## Mg2Ti3Pt23 (Pmmm)
DFT-r2SCAN results
net magnetization: 0.00 Bohr magnetons per atom

## Li2BeC6H3 (P-3c1)
r²SCAN+rVV10 results
net magnetization: 0.00 Bohr magnetons per atom

## Ni3GeSi5 (Imm2)
DFT-r2SCAN results
net magnetization: 0.00 Bohr magnetons per atom

## K2Cu2SnO4 (C2/c)
DFT-r2SCAN results
net magnetization: 0.00 Bohr magnetons per atom

## MgCrN2 (P63/mmc)
DFT-r2SCAN results
net magnetization: 0.00 Bohr magnetons per atom

## W10Ge2C9 (P-6m2)
DFT-r2SCAN results
net magnetization: 0.00 Bohr magnetons per atom

## ReO3-type scandium(III) fluoride
DFT-HSE06 results
net magnetization: 0.00 Bohr magnetons per atom

## Sr3U2N6 (C2/m)
DFT-r2SCAN results
net magnetization: 0.00 Bohr magnetons per atom

## Mg3FeO4 (Pm-3m)
r²SCAN+U results
net magnetization: 0.00 Bohr magnetons per atom

## YTaBe2Si2 (P-3m1)
DFT-r2SCAN results
net magnetization: 0.00 Bohr magnetons per atom

## La4Be2Al2O11 (C2)
DFT-r2SCAN results
net magnetization: 0.00 Bohr magnetons per atom

## Li3LuN2 (Ia-3)
DFT-r2SCAN results
net magnetization: 0.00 Bohr magnetons per atom

## MnAuO2 (C2/m)
DFT-PBEsol results
net magnetization: 0.00 Bohr magnetons per atom

## Zr3Te2 (I4/mmm)
rev-vdW-DF2 results
net magnetization: 0.00 Bohr magnetons per atom

## LiCuO2 (Cmcm)
r²SCAN+U results
net magnetization: 0.00 Bohr magnetons per atom

## Y3BiS6 (P21/m)
DFT-HSE06 results
net magnetization: 0.00 Bohr magnetons per atom

## PaVSiO7 (P213)
DFT-r2SCAN results
net magnetization: 0.00 Bohr magnetons per atom

## strontium molybdenum trioxide (C2/m)
r²SCAN+U results
net magnetization: 0.00 Bohr magnetons per atom

## NaSc7Ta4WC9F6 (Cm)
DFT-r2SCAN results
net magnetization: 0.00 Bohr magnetons per atom

## Rb2MgIn7 (P-4m2)
r²SCAN+rVV10 results
net magnetization: 0.00 Bohr magnetons per atom

## Rb3BiO (Cm)
r²SCAN+rVV10 results
net magnetization: 0.00 Bohr magnetons per atom

## Mo7Si16AsO48 (P2)
r²SCAN+U results
remark: the magnetic order is undecided
net magnetization: 0.04 Bohr magnetons per atom

## tungsten dioxydifluoride (P-1)
r²SCAN+rVV10 results
net magnetization: 0.00 Bohr magnetons per atom

## Cu2ZnSnTeSe3 (Cm)
HSEsol results
net magnetization: 0.00 Bohr magnetons per atom